First-principles data

orthorhombic Pb(OH)2 in #41 was studied in r2SCAN+rVV10, where its E_f equals -1.1 eV atom⁻¹. Experimentally, Pb(OH)2 (phase not stated) has a formation enthalpy of -516.01 kJ/mol, or -1.0696 eV/atom (298.15 K).

Within r2SCAN+rVV10, rhombohedral Ca2BN2(N3) in #166 is found to have an E_f of -0.9 eV atom⁻¹.

Within HSEsol, tetragonal Cs2BiCuCl6 in #99 is found to have an E_f of -1.4 eV atom⁻¹.

rhombohedral ScHI in #166 was studied in vdW-DF3-opt2, where its net magnetization equals 0.0 μ_B/atom.

Within PBE, matlockite-type CaBrF is found to have a D_calc of 3.34 g/cm³, an energy relative to competing phases of 1 meV/atom and a cohesion energy of 4.48 eV atom⁻¹.

Within r2SCAN, rhombohedral Pr2AlCrO6 in #148 (remark: 4f moments left out) is found to have a net magnetization of 0.0 μ_B/atom.

monoclinic Be2H2(NH2)Br in #5 was studied in r2SCAN+rVV10, where its D_calc equals 2.37 g/cm³, its energy relative to competing phases equals 53 meV/atom and its cohesion energy equals 3.48 eV atom⁻¹.

Within r2SCAN, Cr2V3Se6 in R3 is found to have a mean atomic volume of 19 Å^3/atom.